Simulation summary

With r2SCAN meta-GGA, we obtain for a Pb substitutional on Mg (Pb_Mg) in Au2MgSc3 (#26) (1 in 4) a substitution energy of 0.10 eV.
With optPBE-vdW, we obtain for a neutral vacancy on the N sublattice (V_N) (site 2 of 2) in N6ScTi5 (#12) (36-atom cell, from the pure elements) (remark: doubtful: it includes the strain energy of another functional's geometry) a defect formation enthalpy ΔH_f of 3.08 eV.
Calculations on Cd substituting for As (6-fold site) in α-As2Te3 (C2/m) (1 in 12) with HSE06+D3(BJ) (remark: doubtful: it includes the strain energy of another functional's geometry) yield a substitution energy of -0.16 eV.
With HSE06+D3(BJ), we obtain for a two-dimensional structure of I7Ta3Te (#186) (2 layers) (remark: doubtful) an ionization potential of 5.69 eV.
Calculations on a Sc substitutional on Ca (Sc_Ca) in CaCdHP (#186) (1 in 8) with MS-B86bl (remark: doubtful) yield a substitution energy of 1.42 eV.
Calculations on AgCu2Mg (100) (#119) (9.6 Å film) with r2SCAN meta-GGA yield a density of states within about 0.2 eV of the Fermi energy of 0.382 states/eV per atom.
With r2SCAN meta-GGA, we obtain for AgBaPdSr (#5) a density of states within about 0.4 eV of the Fermi energy of 0.494 states/eV per atom, a VRH shear modulus G of 15.42 GPa, a Young's modulus E in the Hill approximation of 39.81 GPa, a Poisson's ratio (Voigt–Reuss–Hill average) of 0.291, a longitudinal wave velocity of the polycrystalline aggregate of 2.995 km s⁻¹ and a polycrystalline transverse sound velocity of 1.627 km s⁻¹.
Calculations on La3Rh2PtSn3 (P-62m) with DFT (PBEsol) yield a mean atomic volume of 22.5 Å³/atom.
With DFT (PBEsol), we obtain for ordered Hg0.6Zn0.4Te (100) (#119) (4.5 Å film) an E_vac − E_CBM of 3.55 eV.
With r²SCAN+D3(BJ), we obtain for a Se substitutional on Cl (Se_Cl) (site 2 of 3) in BiCl6Y (#5) (1 in 24) a net magnetic moment of the simulation cell (spin only) of 1 Bohr magnetons.
Calculations on the (100) surface of Ga3AlBAs5 (Imm2) (7.7 Å film) with HSE06 hybrid DFT yield an E_vac − E_CBM of 4.21 eV.
Calculations on Na substituting for Nb in NbPt2 (Immm) (1 in 9) with BEEF-vdW yield a density of states within about 0.4 eV of the Fermi energy of 0.611 states/eV per atom.
With HSE06 hybrid DFT, we obtain for CaCl4CsRb (100) (#107) (10.6 Å film) a calculated direct gap E_g,dir of 6.059 eV.
Calculations on the neutral Y self-interstitial (Y_i) in CFe2Ge2ScY (#8) (28-atom cell) with DFT-LDA yield a density of states within about 0.4 eV of the Fermi energy of 0.590 states/eV per atom.
With HSE06 hybrid DFT, we obtain for RhSb2Ti5 (101) (#140) (6.9 Å film) a density of states within about 0.2 eV of the Fermi energy of 0.689 states/eV per atom.
Calculations on As2Co2La (101) (#139) (3.7 Å film) with DFT (PBEsol) yield a total magnetic moment per atom of 0.16 μB/atom.
With HSE06 hybrid DFT, we obtain for GaMgPd (100) (#107) (8.1 Å film) a density of states within about 0.2 eV of the Fermi energy of 0.237 states/eV per atom.
Calculations on a neutral vacancy on the Zr sublattice (V_Zr) in NbO4Zr (#12) (36-atom cell, from the pure elements) with HSE06 hybrid DFT (remark: doubtful: it includes the strain energy of another functional's geometry) yield a defect formation enthalpy ΔH_f of 3.57 eV.
Calculations on a thin film exposing the (001) face of AuCuIn (about 14 Å thick (on the ordered crystal's own axes), with Pd for the outermost In) with r2SCAN meta-GGA (remark: doubtful) yield a density of states within about 0.2 eV of the Fermi energy of 0.416 states/eV per atom.
Calculations on Cu7Rh3 (110) (#12) (7.0 Å film) with HISS (remark: doubtful: it includes the strain energy of another functional's geometry) yield a surface formation energy of 1.78 J/m2.
With BEEF-vdW, we obtain for Ag2CaGeS4 (100) (#23) (10.2 Å film) (remark: doubtful: it includes the strain energy of another functional's geometry) a surface formation energy of 0.21 J/m2.
Calculations on Cu3Ru5V (#44) with HSE06 hybrid DFT yield a density of states within about 0.4 eV of the Fermi energy of 0.595 states/eV per atom.
With DFT (PBEsol), we obtain for the (100) surface of WAlO4 (Cmmm) (6.3 Å film) a workfunction of 7.02 eV.
With DFT (PBEsol), we obtain for AsPU (100) (#129) (9.5 Å film) a total magnetic moment per atom of 0.46 μB/atom.